Simulation summary

Calculations on GaMgPt2 (No. 123) with PET-OMAD-S (machine-learned potential) yield a polycrystalline shear modulus in the Voigt-Reuss-Hill approximation of 55.45 GPa, a Hill Young's modulus EH of 147.9 GPa, a stiffness matrix element C11 of 223.0 GPa, a stiffness matrix element C12 of 95.69 GPa, a stiffness matrix element C13 of 124.8 GPa and a stiffness matrix element C33 of 196.7 GPa.
With MACE-MPA-0 (machine-learned potential), we obtain for In2Cu2NiPdZr2 (No. 115) a polycrystalline shear modulus in the Voigt-Reuss-Hill approximation of 49.78 GPa, a Hill Young's modulus EH of 131.8 GPa, a stiffness matrix element C11 of 208.1 GPa, a stiffness matrix element C12 of 56.56 GPa, a stiffness matrix element C13 of 107.6 GPa and a stiffness matrix element C33 of 160.9 GPa.
With PBEsol, we obtain for InAlSb2 (Pmm2) a polycrystalline shear modulus in the Voigt-Reuss-Hill approximation of 24.51 GPa, a Hill Young's modulus EH of 62.89 GPa, a polycrystalline Poisson's ratio ν (Hill average) of 0.283, an empirical-model Hv of 3.701 GPa and a longitudinal wave speed cL in a polycrystal of 4.014 km s⁻¹.
With MACE-MPA-0+D3(BJ) (machine-learned potential), we obtain for Zr3S2Se4 (No. 156) a polycrystalline shear modulus in the Voigt-Reuss-Hill approximation of 22.65 GPa, a Hill Young's modulus EH of 55.85 GPa, a stiffness matrix element C11 of 119.7 GPa, a stiffness matrix element C12 of 20.22 GPa, a stiffness matrix element C13 of 7.98 GPa and a stiffness matrix element C33 of 42.77 GPa.
Calculations on YSc2Pt6Pd3 (C2/m) with PET-OMat-S (machine-learned potential) yield a polycrystalline shear modulus in the Voigt-Reuss-Hill approximation of 69.71 GPa, a Hill Young's modulus EH of 183.6 GPa, a maximum phonon frequency at Γ (simulation cell) of 221.4 1/cm, an YPt2Pd–ScPt2Pd mixing energy (P4/mmm endmembers as reference) of 8.789 meV atom⁻¹, a polycrystalline Poisson's ratio ν (Hill average) of 0.317 and a longitudinal wave speed cL in a polycrystal of 4.316 km s⁻¹.
With PET-OMAD-S (machine-learned potential), we obtain for ScInS2 (R-3m) a polycrystalline shear modulus in the Voigt-Reuss-Hill approximation of 29.20 GPa, a Hill Young's modulus EH of 73.82 GPa, a stiffness matrix element C11 of 93.78 GPa, a stiffness matrix element C12 of 24.39 GPa, a stiffness matrix element C13 of 32.59 GPa and a stiffness matrix element C33 of 104.8 GPa.
With PET-OMAD-S (machine-learned potential), we obtain for ZnAu7 (No. 225) a polycrystalline shear modulus in the Voigt-Reuss-Hill approximation of 20.78 GPa, a Hill Young's modulus EH of 59.71 GPa, a stiffness matrix element C11 of 175.8 GPa, a stiffness matrix element C12 of 147.8 GPa, a stiffness matrix element C44 of 27.08 GPa and a polycrystalline Poisson's ratio ν (Hill average) of 0.437.
Calculations on Ga2Al2AsBi3 (No. 156) with PBEsol yield a polycrystalline shear modulus in the Voigt-Reuss-Hill approximation of 22.75 GPa, a Hill Young's modulus EH of 58.64 GPa, a stiffness matrix element C11 of 77.32 GPa, a stiffness matrix element C12 of 34.28 GPa, a stiffness matrix element C13 of 23.71 GPa and a stiffness matrix element C33 of 98.44 GPa.
With MACE-MPA-0 (machine-learned potential), we obtain for MoTi2Hf (No. 71) a polycrystalline shear modulus in the Voigt-Reuss-Hill approximation of 51.04 GPa, a Hill Young's modulus EH of 135.6 GPa, a polycrystalline Poisson's ratio ν (Hill average) of 0.328, a longitudinal wave speed cL in a polycrystal of 4.826 km s⁻¹, a vt (polycrystal) of 2.442 km s⁻¹ and a Debye temperature from elastic constants of 311.2 K.
With PET-MAD-S 1.6 (machine-learned potential), we obtain for ZnHg4S5 (No. 160) a polycrystalline shear modulus in the Voigt-Reuss-Hill approximation of 15.49 GPa, a Hill Young's modulus EH of 42.63 GPa, a stiffness matrix element C11 of 78.01 GPa, a stiffness matrix element C12 of 44.92 GPa, a stiffness matrix element C13 of 42.70 GPa and a stiffness matrix element C33 of 101.0 GPa.
With PET-OMAD-S (machine-learned potential), we obtain for La2Ti2O7 (lanthanum dititanate) (No. 12) (remark: doubtful: it relaxed to a cell whose proportions differ from the given one's by over 8%) a polycrystalline shear modulus in the Voigt-Reuss-Hill approximation of 32.08 GPa, a Hill Young's modulus EH of 86.37 GPa, a polycrystalline Poisson's ratio ν (Hill average) of 0.346, a longitudinal wave speed cL in a polycrystal of 5.592 km s⁻¹, a vt (polycrystal) of 2.711 km s⁻¹ and a Debye temperature from elastic constants of 354.2 K.
With PET-OMat-S (machine-learned potential), we obtain for Rh2CoTi3 (No. 123) a polycrystalline shear modulus in the Voigt-Reuss-Hill approximation of 53.89 GPa, a Hill Young's modulus EH of 146.6 GPa, a stiffness matrix element C11 of 254.8 GPa, a stiffness matrix element C12 of 116.5 GPa, a stiffness matrix element C13 of 147.2 GPa and a stiffness matrix element C33 of 235.5 GPa.